With r²SCAN, we obtain for the (110) surface plane of Ti$_5$CrRh$_4$ in P4/mmm (thickness t = 6.3 Å) (remark: doubtful) a surface energy per unit area of 1.9 J/m².
With r²SCAN+SOC, we obtain for the (110) surface of Ba2As in Fm-3m (16.4 Å film) a WF of 2.4 eV.
With WC, we obtain for GaAlBi2 in R3m a DOS within ~0.4 eV of E$_F$ of 0.101 states/eV per atom.
Calculations on Nb$_8$Zn$_2$C$_4$AsP in Imm2 with vdW-DF3-opt1 yield a DOS within ~0.4 eV of E$_F$ of 0.350 states/eV per atom.
With HSE, we obtain for a neutral In interstitial in In3Ga4P6As in Cm (28-atom cell) a computed largest gap near E$_F$ of 1.161 eV and a computed energy gap between occupied and unoccupied states of 0.000 eV.
Calculations on the (101) surface plane of Ta$_5$W in P4/mmm (thickness t = 12.4 Å) with PET-OMat-S (machine-learned potential) yield a surface energy per unit area of 2.7 J/m².
Calculations on the neutral Sn self-interstitial (Sn$_\text{i}$) in BaSn$_2$O$_3$ in Pnna (24-site supercell) with HSE yield a computed largest gap near E$_F$ of 1.111 eV and a computed energy gap between occupied and unoccupied states of 1.111 eV.
Calculations on a neutral Cl-site vacancy (VCl) in Tl$_3$SCl in C2/m (30-atom supercell, referenced to the pure elements) with r²SCAN+rVV10 yield an E$_f$ of 3.1 eV.
With GGA-PBEsol, we obtain for the (100) surface plane of YPdBi$_2$ in P4/nmm (thickness t = 6.9 Å) (remark: doubtful) a DOS within ~0.2 eV of E$_F$ of 0.703 states/eV per atom.
With r²SCAN, we obtain for the (110) surface plane of Sr$_2$Ca$_2$Mg in I4/mmm (thickness t = 14.7 Å) a WF of 2.8 eV.
With r²SCAN+D3(BJ)-ATM, we obtain for Al substituting for Cd (site 4 of 6) in Cd6STe5 in P3m1 (1 in 18) (remark: doubtful: it includes the strain energy of another functional's geometry) a substitutional energy of 1.1 eV.
Calculations on a neutral N-site vacancy (VN) in anti-ReO3-type Na$_3$N (32-site supercell) with HSE yield a DOS within ~0.4 eV of E$_F$ of 0.140 states/eV per atom.
With PET-OMat-S (machine-learned potential), we obtain for the (110) surface plane of CuInSn$_2$ in P4/mmm (thickness t = 6.8 Å) a surface energy per unit area of 0.3 J/m².
With HSE, we obtain for substitutional Ta on the Nb site (TaNb) (site 4 of 4) in Nb$_{15}$Rh in Pm-3m (1 in every 30 substituted) a DOS within ~0.4 eV of E$_F$ of 0.960 states/eV per atom.
Calculations on neutral Hf on the In site (HfIn) in MgHf$_4$InN$_2$ in P-6m2 (32-site supercell) with r²SCAN yield a DOS within ~0.4 eV of E$_F$ of 0.472 states/eV per atom.
With SCAN+rVV10, we obtain for tetragonal BaO2 in I4/mmm a computed largest gap near E$_F$ of 2.665 eV and a computed energy gap between occupied and unoccupied states of 2.665 eV.
With HSE, we obtain for InTe in Fm-3m a DOS within ~0.4 eV of E$_F$ of 0.400 states/eV per atom.
Calculations on a slab cut parallel to the (001) plane of Sc$_2$GaSn$_3$ (film thickness ~8 Å, plane indexed on the ordered lattice, Ge replacing the outermost Sn atoms) with GGA-PBEsol yield a mean nearest-neighbour distance of 2.923 Å, a vertical distance between the top and bottom atoms of 5.052 Å and a substituent–host NN distance in the slab of 2.925 Å.
With r²SCAN, we obtain for substitutional Pt on the Ni site (PtNi) in Cr$_2$NiB$_2$ in Immm (1 in every 7 substituted) a substitutional energy of 1.3 eV.
Calculations on the (0001) surface of Mg3La in P63/mmc (5.2 Å film) with sX-LDA yield a DOS within ~0.2 eV of E$_F$ of 1.100 states/eV per atom.
With r²SCAN+D3(BJ)-ATM, we obtain for the (11-20) surface plane of Sn$_3$P$_4$ in R-3m (thickness t = 4.1 Å) a WF of 4.7 eV.
Calculations on Sc$_4$IrNi$_2$ in R-3m with LDA yield a computed E$_g$ of 0.0 eV.
Calculations on neutral Sr on the Ta site (SrTa) (site 1 of 2) in NaSr$_2$Ta$_3$O$_9$ in P-3m1 (45-atom supercell, referenced to the pure elements) with HSE (remark: doubtful: it includes the strain energy of another functional's geometry) yield an E$_f$ of 0.1 eV.
With TASK, we obtain for substitutional Re on the Zr site (ReZr) (4-fold site) in Zr$_3$GeO$_8$ in I-42m (dopant: Re, 16.7%) a computed largest gap near E$_F$ of 2.137 eV and a computed energy gap between occupied and unoccupied states of 2.137 eV.
With r²SCAN, we obtain for a neutral Al-site vacancy (VAl) (site 2 of 2) in LaAg$_6$Al$_6$ in C2/m (26-site supercell) a DOS within ~0.4 eV of E$_F$ of 0.319 states/eV per atom.
With GGA-PBEsol, we obtain for substitutional Zn on the Ag site (ZnAg) in Ni$_2$AgIn$_3$ in Cmmm (1 in every 6 substituted) a DOS within ~0.4 eV of E$_F$ of 0.448 states/eV per atom.
Calculations on substitutional Re on the Pb site (RePb) in plattnerite (PbO$_2$) (1 in every 8 substituted) with GGA-PBEsol yield a substitutional energy of -3.6 eV.
Calculations on BiIn2Sb3Te9 in Cm with r²SCAN+D3(BJ)-ATM (remark: doubtful: it includes the strain energy of another functional's geometry) yield a formation energy from the elements of -0.2 eV atom⁻¹.
With HSE, we obtain for the (010) surface plane of ScPdAu$_4$ in C2/m (thickness t = 4.3 Å) a DOS within ~0.2 eV of E$_F$ of 0.459 states/eV per atom.
With HSE, we obtain for the neutral Si self-interstitial (Si$_\text{i}$) in ordered Sn$_{0.5}$Si$_{1.5}$GeC in Fmm2 (32-atom supercell, referenced to the pure elements) (remark: doubtful: it includes the strain energy of another functional's geometry) an E$_f$ of 1.9 eV.
With HSEsol, we obtain for a neutral Sn-on-Ge antisite (site 3 of 12) in SnGe12Si3 in P3m1 (64-atom cell) a computed energy gap between occupied and unoccupied states of 0.072 eV.
Calculations on SrMgIn$_3$ in F222 with HSE yield a DOS within ~0.4 eV of E$_F$ of 0.235 states/eV per atom, a G$_{VRH}$ of 28.43 GPa, a VRH-averaged elastic modulus E of 69.03 GPa, a Poisson's ratio ν$_H$ in the Hill approximation of 0.214, a longitudinal acoustic velocity (polycrystalline average) of 3.808 km s⁻¹ and a transverse elastic wave velocity in the polycrystal of 2.297 km s⁻¹.